HSE06-D3(BJ)//r2SCAN+rVV10 predicts that the etch step (*Si)3Si• + HBr(g) → (*Si)3SiBr + H(g) (the dangling bond taking Br from HBr) on F-terminated Si(111) with one F per top-layer Si atom (1.15 nm^2 surface supercell) (remark: not checked against measurements) has a ΔE_ads before reaction (negative if bound) of -0.33 eV, a ΔE_rxn (separated reactants → separated products) of 0.22 eV, an energy of the adsorbed products relative to the separated reactants, before desorption of 0.22 eV and an E_des of the gaseous product of 0.00 eV. HSE06-D3(BJ)//r2SCAN+rVV10 gives the reaction O-H* + GaMe3 → O-GaMe2* + CH4 (first ligand exchange) on a-SiO2 slab with a surface OH concentration of 4.1 per nm² (slab area 1.45 nm² per cell) (remark: not checked against measurements; one patch of a glass that a learned potential made) a ΔE_ads of the pre-reaction complex (negative when bound) of -0.75 eV, a ΔE_rxn (separated reactants → separated products) of -1.63 eV, an E_rxn at the preferred site among those considered (non-interacting reactants to non-interacting products) of -1.76 eV, an energy of reaction with all products still adsorbed, relative to the isolated reactants of -1.71 eV and a gaseous product desorption energy of 0.08 eV. r2SCAN+rVV10 gives the etch step H2O2(g) → H2O (near the surface, with no covalent bond to it) + O (on the site's neighbour Si and a further Ge), with the surface's Si-Ge parted (the first reaction of H2O2 near the Si-Si back bond of (*Ge)(*GeH)(*Si)SiH) on Si0.5Ge0.5(100)-(2×1), with one H on each dimer atom (at a site with one Si that starts bonded to Si at 2.36, Si at 2.36, Si at 2.39 and Ge at 2.41 Å, 1.22 nm² cell) (remark: not checked against measurements; one random arrangement of the alloy) a ΔE_ads prior to reaction (< 0 when bound) of -0.31 eV and a ΔE (separated reactants → product) of -4.24 eV.